{"compound": "triclinic PbAu2O5 (lead gold oxide)", "space_group": "P1", "method": "r2SCAN+rVV10", "net magnetization [μB per atom]": 0.00}